Computed values

| Crystal | Space group | Case | Theory | Remark | Result |
|---|---|---|---|---|---|
| In3As2Sb | Cmc21, orthorhombic | (110) surface, 8.6 Å thick | HSE | doubtful: it includes the strain energy of another functional's geometry | surface energy 0.41 J/m^2 |
| CaY2Zn2 | P4/mbm | (101) surface, 11.8 Å film | LDA | doubtful: it includes the strain energy of another functional's geometry | surface energy 1.05 J/m^2 |
| Au2CaSi2 | Fmmm, orthorhombic | - | LDA | - | N(E) within ~0.4 eV of EF 0.282 states/eV per atom |
| VTaGe | Pnma, orthorhombic | (010) surface, 3.4 Å thick | HSE | doubtful: it includes the strain energy of another functional's geometry | surface energy 2.62 J/m^2 |
| antifluorite Mg2Ge | Fm-3m | V substituting for Mg, 1 in 32 | r²SCAN | - | cell spin magnetic moment 3 Bohr magnetons; highest spin moment of any atom 2.499 Bohr magnetons |
| Nb2HfCN2 | I4mm, tetragonal | (110) surface, 8.9 Å thick | HSE | doubtful: it includes the strain energy of another functional's geometry | surface energy 1.55 J/m^2 |
| MgIn2VO6 | R3 | neutral V-on-Mg antisite, 40-atom cell | LDA | - | N(E) within ~0.4 eV of EF 0.403 states/eV per atom; spin polarization around the Fermi energy 98.69 %; cell spin magnetic moment 7 Bohr magnetons; highest spin moment of any atom 1.613 Bohr magnetons |
| Mg2Sr2SiGe | P4mm, tetragonal | neutral Sr vacancy (V_{Sr}) (next to 4 Ge, 4 Mg and 1 Si), periodic cell with 24 atoms | r²SCAN | - | mean outward relaxation of the nearest neighbours around the defect -0.016 Å; largest displacement magnitude among host-lattice atoms 0.115 Å |
| Nb6FeSn2 | P31m | neutral Sn-on-Nb antisite (14-fold site), 27-atom cell | GGA-PBEsol | - | N(E) within ~0.4 eV of EF 0.755 states/eV per atom |
| GaRu3Ti2 | P-3m1, trigonal | - | MACE-MPA-0 (machine-learned potential) | without LO-TO splitting | ω_max(Γ) 280 cm^-1 |
| Mo2S2SeTe | P-6m2 | Br substituting for Se, 1 in 6 | LDA | - | calculated E_LUMO − E_HOMO 0.000 eV |
| ZnRb2Ge | Cmcm, orthorhombic | - | revM11 | - | calculated largest Eg near the Fermi energy 4.859 eV; calculated E_LUMO − E_HOMO 4.859 eV |